Simulation summary

Task: estimate the HSE06 result for the (110) facet of cesium silver sulfide (CsAgS$_{3}$) (space group C2/c) (film thickness 10.3 Å) (remark: doubtful: a label or description may not fit the structure that was computed).
Answer: EA 2.79 eV

Task: estimate the PBEsol result for CuGe2As3 (space group Cc).
Answer: calculated electronic gap between occupied and empty levels 0.000 eV